[DFT (PBEsol)] HfPt7 [No. 139], (100)-oriented surface, d_slab = 3.9 Å: DOS near E_F (about ±0.2 eV) = 1.277 states/eV per atom
[r2SCAN+D3(BJ)] Ag2TcBr6, sheet: DOS near E_F (about ±0.4 eV) = 0.849 states/eV per atom
[DFT-LDA] RhNiCuZn [No. 216], (110)-oriented surface, d_slab = 10.2 Å (remark: doubtful: it includes the strain energy of another functional's geometry): surface energy σ = 2.1 J m⁻²
[DFT (PBEsol)] CoPt2Cu4 [Immm], (010) surface, 3.6 Å film: surface energy σ = 2.0 J m⁻²
[MACE-MPA-0 (machine-learned potential)] MnCoSn4 [No. 97]: volume = 20 A^3/atom
[DFT (PBEsol)] MoCS [Cmc21], (010) surface, 15.1 Å film: mean nearest-neighbor separation = 1.865 Å, distance between the top and bottom atomic planes of the slab = 13.99 Å, minimum nearest-neighbour distance = 1.682 Å
[DFT (PBEsol)] Zn2SnGeAs4 [No. 82], (100)-oriented surface, d_slab = 14.4 Å: surface energy σ = 0.8 J m⁻²
[DFT (PBEsol)] Y8Ge5S [No. 82], V_{Ge}⁰ (site 1 of 2), 28-atom host supercell, chemical potentials taken from the elemental phases: defect formation enthalpy ΔH_f = 3.0 eV
[optPBE-vdW] Pd2AuCuSn4, film, in (10-10) orientation,, around 11 angstroms thick, outermost tin swapped out for indium: work function Φ = 4.2 eV
[hybrid DFT (HSE06)] RuIr2Co [I4/mmm], (100) surface, 7.5 Å film (remark: doubtful): work function Φ = 5.1 eV
[DFT (r2SCAN)] Ba2PdZn4Ge3 [No. 21], In_{Zn} (site 1 of 3), 1 of 12 replaced: DOS near E_F (about ±0.4 eV) = 0.248 states/eV per atom
[hybrid DFT (HSE06)] Ag3AsO4 [No. 161], H_{O} (1-fold site), 1 of 16 replaced (remark: doubtful: it includes the strain energy of another functional's geometry): energy of substitution = 3.0 eV